We ran r2SCAN+rVV10 on ordered Sr0.5Ca0.5Se in R-3m (temp. 600 K) and found that its phonon thermal conductivity along the a axis is 4.4 W m-1 K-1, its LTC along the b-axis is 4.4 W m-1 K-1 and its LTC along the c-axis is 4.5 W m-1 K-1.

We ran r2SCAN with spin–orbit coupling on free holes in CaBi2PdO6 in R3 (remark: The undoped crystal's own electrons and holes change the coefficient by 10 μV/K or more up to 10¹⁸ per cm³ at 900 K, and the second set's often at heavier doping and lower temperature too. Those values hang on the gap, and on giving electrons and holes the same relaxation time. r2SCAN usually makes a gap too narrow. HSE06 gives these bands a gap of 2.23 eV) and found that its S (900 K, doping 1e+18 cm⁻³) is 633 μV/K, its S (900 K, doping 1e+19 cm⁻³) is 592 μV/K, its S (900 K, doping 1e+20 cm⁻³) is 397 μV/K and its S (900 K, doping 1e+21 cm⁻³) is 210 μV/K.

When YHSe in P-6m2 (temp. 300 K) is calculated with r²SCAN, the phonon thermal conductivity along the a axis is 25 W m-1 K-1, the LTC along the b-axis is 25 W m-1 K-1 and the LTC along the c-axis is 30 W m-1 K-1.

We ran HSE06 on Zr2(PO4)2(SeO4) in Cc and found that its clamped-ion dielectric permittivity ε(∞) is 2.73, its refr. index is 1.65, its optical anisotropy Δn is 0.025, its optical reflectivity at photon energies below Eg is 0.060 and its electronic polarizability is 23.5 Å³ per formula unit.